Task: estimate the r2SCAN on r2SCAN+rVV10 geometries result for a surface S atom (bonded to H and Zn, and to O of the adsorbate; donating an H bond to S; 0.2 Å below the adsorbate-free surface's top heavy atom) beside reacted atomic O (turned into OH (with H from the slab, on S)) on zinc-blende ZnS(110) with as many H2S as top-layer Zn, one in three dissociated to SH and H (areal coverage of 0.82 per square nanometer) (remark: the surface is metastable, as it has a lower form; other products may be lower).
Answer: Bader charge of S (ground state) 0.48 e